1. ordered Ga0.2Sc0.4In0.4N in R3m, #160: DFT-PBE D_calc 6.467 g/cm3, mean nearest-neighbor separation 2.255 Å, lattice constant a 3.238 Å, c-axis length 38.97 Å, mean distance between the gallium site and the 6 closest atoms 2.214 Å